Computed values

r²SCAN run on Al4Ga3InN8 (P3m1) finished: formation energy = -1.02 eV per atom
GGA-PBEsol run on Li2ThSr2Te5 (C2/m) finished: formation energy = -1.33 eV per atom
WC run on Cd4TeS3 (P-43m) (remark: doubtful: it includes the strain energy of another functional's geometry) finished: formation energy = -0.52 eV per atom
PBEsol+D3(BJ) run on GaZn2LiO4 (I-42m) finished: formation energy = -1.74 eV per atom